## V<sub>5</sub>WP<sub>6</sub>O<sub>24</sub> (space group P1, no. 1)
r2SCAN+U results
E_above_hull: 33 meV atom⁻¹
density: 3.78 g/cm3

## VTiSb (space group Pmmn, no. 59)
r²SCAN results
number of electrons in occupied 3d states per Ti atom: 3.1
normalized first moment of the occupied Ti 3d projected density of states about E<sub>F</sub>: -1.69 eV
number of electrons in occupied 3d states per V atom: 4.0
normalized first moment of the occupied V 3d projected density of states about E<sub>F</sub>: -1.68 eV
number of electrons in occupied 5s states per Sb atom: 1.5
normalized first moment of the occupied Sb 5s projected density of states about E<sub>F</sub>: -10.65 eV

## Cr<sub>2</sub>Li<sub>14</sub>N<sub>8</sub>H (space group P-3, no. 147)
r²SCAN results
μ_0M_s: 0.049 T
spin polarization ratio at the Fermi level: 100 %

## Y<sub>4</sub>Te<sub>2</sub>SeS<sub>4</sub> (space group C2/m, no. 12)
r2SCAN+rVV10 results
barycentre of the filled part of the Se 4p band referenced to the valence band edge E<sub>v</sub>: -1.85 eV
number of electrons in occupied 3p states per S atom: 4.7
barycentre of the filled part of the S 3p band referenced to the valence band edge E<sub>v</sub>: -2.14 eV

## garnet-type Fe<sub>2</sub>Ca<sub>3</sub>Ge<sub>3</sub>O<sub>12</sub>
r2SCAN+U results
number of electrons in occupied 2p states per O atom: 5.2
barycentre of the filled part of the O 2p band referenced to the valence band edge E<sub>v</sub>: -2.30 eV

## In<sub>3</sub>Mg<sub>2</sub>Sr (space group Cmcm, no. 63)
r²SCAN results
absolute value of eQV_zz/h at the magnesium nucleus: 2.89 MHz
highest nuclear quadrupole resonance frequency of magnesium: 0.824 MHz

## Ru<sub>3</sub>VTa<sub>2</sub> (space group Pmma, no. 51)
r²SCAN results
formation energy per atom: -0.34 eV atom⁻¹

## C13H9N2O3ReS (space group P-1)
r2SCAN+rVV10 results
electron density-of-states effective mass: 6.1 m_0
effective conduction band density of states (300 K): 3.8e+20 per cm³
E<sub>CB2</sub> − E<sub>CB1</sub>: 0.00 eV
effective mass (holes): 45 m_0
hole density-of-states effective mass: 17 m_0
VB effective density of states at room temperature: 1.7e+21 per cm³

## SnBi<sub>2</sub>Ag<sub>3</sub>Te<sub>6</sub> (space group C2/m, no. 12)
r2SCAN+rVV10 results
mean Bader charge on silver atoms: 0.22 e
mean Bader charge on bismuth atoms: 0.74 e
mean Bader charge on tin atoms: 0.73 e
mean Bader charge on tellurium atoms: -0.48 e

## bcc tin (space group Im-3m, no. 229)
r²SCAN results
Im ε<sub>inter</sub> at ħω = 3 eV: 5.2
Im ε<sub>inter</sub> at ħω = 5 eV: 2.5

## C<sub>10</sub>H<sub>15</sub>N<sub>3</sub>O<sub>5</sub> (space group P2<sub>1</sub>, no. 4)
r2SCAN+rVV10 results
mean atomic volume: 8.3 Å³/atom

## In6IrO12 (space group R-3)
r²SCAN results
electron band mass: 11.00 m_0

## Ca2CuAu4Ge3 (space group P-4m2)
r²SCAN results
electronic DOS at the Fermi energy: 0.33 per eV per atom

## Th<sub>2</sub>CeO<sub>6</sub> (space group P-3m1, no. 164)
r²SCAN results
calculated minimum direct band gap: 2.26 eV
calculated band gap including spin-orbit coupling: 2.07 eV

## Rh<sub>6</sub>Mg<sub>5</sub>Te (space group Cmmm, no. 65)
r²SCAN results
Im ε<sub>inter</sub> at ħω = 3 eV: 10
Im ε<sub>inter</sub> at ħω = 5 eV: 7.4

## PtPd<sub>2</sub>Mg<sub>3</sub>Sc<sub>3</sub> (space group P-62m, no. 189)
r²SCAN results
nearest-neighbour Mg–Pt distance: 2.67 Å
nearest-neighbour Mg–Pd distance: 2.69 Å
nearest-neighbour Sc–Pt distance: 2.86 Å

## AgNbO3 (space group R-3)
r²SCAN results
mean Bader charge on silver atoms: 0.75 e
mean Bader charge on niobium atoms: 2.80 e
mean Bader charge on oxygen atoms: -1.18 e

## GdHPo (space group P-6m2, no. 187)
r²SCAN results
absolute value of eQV_zz/h at the hydrogen nucleus: 0.023 MHz
highest nuclear quadrupole resonance frequency of hydrogen: 0.017 MHz
EFG tensor eigenvalue V<sub>zz</sub> for Po: 18.3 ×10²¹ V/m²
η<sub>Q</sub>(Po): 0.00

## Cs<sub>2</sub>SbH (space group Pnma, no. 62)
r2SCAN+rVV10 results
mean Bader charge on cesium atoms: 0.72 e
mean Bader charge on antimony atoms: -1.00 e
mean Bader charge on hydrogen atoms: -0.44 e

## MgSr<sub>2</sub>P<sub>2</sub> (space group Cmc2<sub>1</sub>, no. 36)
r2SCAN+rVV10 results
C<sub>44</sub>: 29.6 GPa
C<sub>55</sub>: 40.4 GPa
C<sub>66</sub>: 36.6 GPa

## VTaB<sub>2</sub> (space group Amm2, no. 38)
r²SCAN results
CIELAB lightness L*: 75
CIELAB red-green coordinate a*: 5
CIE b*: 5
chroma C*: 7

## Cs2KGa9 (space group I-4m2)
r2SCAN+SOC results
r2SCAN-calculated gap including spin-orbit effects: 0.37 eV

## Zn<sub>4</sub>Au<sub>5</sub>Zr (space group P4/mmm, no. 123)
r²SCAN results
number of electrons in occupied 4d states per Zr atom: 3.2
normalized first moment of the occupied Zr 4d projected density of states about E<sub>F</sub>: -2.35 eV
number of electrons in occupied 5d states per Au atom: 9.7
normalized first moment of the occupied Au 5d projected density of states about E<sub>F</sub>: -5.11 eV
number of electrons in occupied 3d states per Zn atom: 10
normalized first moment of the occupied Zn 3d projected density of states about E<sub>F</sub>: -7.87 eV

## Mn2Rh3Ir3 (space group Pmmm)
r²SCAN results
nearest-neighbour Mn–Ir distance: 2.69 Å
nearest-neighbour Rh–Ir distance: 2.69 Å
first-neighbor distance r(Rh–Rh): 2.69 Å

## Al<sub>3</sub>Au<sub>2</sub>Ba (space group Cmcm, no. 63)
r²SCAN results
unscreened free-electron (Drude) plasma energy: 3.03 eV
minimum principal-axis bare plasma energy ħω_p,min: 2.26 eV
lowest plasmon frequency: 11.65 eV
plasmonic quality factor −ε<sub>1</sub>/ε<sub>2</sub> at 633 nm: 0.06
solar energy absorption of an opaque layer: 41 %
daylight transmission at 10 nm thickness: 17 %

## CaRhIO6 (space group P-31c)
r2SCAN shifted to the HSE06 gap results
long-wavelength refractive index: 2.09
high-frequency dielectric constant: 4.37
optical constant n at 589 nm: 2.17
zero-frequency electronic birefringence Δn(0): 0.256
birefringence at 589 nm: 0.314
reciprocal dispersive power: 17

## Rb<sub>2</sub>TeI<sub>2</sub>Br<sub>4</sub> (space group I4/mmm, no. 139)
r2SCAN+rVV10 results
in-plane (ab) hole effective mass: 1.8 m_0
hole eff. mass (c direction): 0.53 m_0

## TcThBa<sub>2</sub>O<sub>6</sub> (space group Fm-3m, no. 225)
r²SCAN results
mean atomic volume: 15.8 Å³/atom

## Ti<sub>2</sub>CuSe<sub>4</sub> (space group C2/m, no. 12)
r²SCAN results
magnetic moment per atom: 0.00 μB/atom

## Zn<sub>3</sub>Ru<sub>2</sub>Y (space group P6/mmm, no. 191)
r²SCAN results
formation energy per atom: -0.23 eV atom⁻¹

## BaNiUS3 (space group Cmcm)
r²SCAN results
electron band mass: 2.50 m_0

## W<sub>2</sub>V (space group I4/mmm, no. 139)
r²SCAN results
R(450 nm): 54 %
R(550 nm): 55 %
R(633 nm): 58 %
R(650 nm): 58 %